## Fe_Ga defect near the interface between amorphous Al₂O₃ and the amorphous InGa₃Zn₂O₈ beneath it, within a-InGa₃Zn₂O₈, 0.4 Å beyond interface 1, first shell of 4 O
HSE06 results
remark: one site in one model; includes a wider rearrangement of the stack; not converged with the cell's size; an unsure charge correction
vertical defect level above the valence band edge of amorphous InGa₃Zn₂O₈, charge state +2 to +1: 2.46 eV
reorganization energy in the final charge state, q = +2 → +1: 1.40 eV
vertical defect level above the valence band edge of amorphous InGa₃Zn₂O₈, charge state +1 to +2: 0.14 eV
reorganization energy in the final charge state, q = +1 → +2: 0.92 eV
configuration coordinate displacement ΔQ for the +2/+1 transition: 2.6 amu^½ Å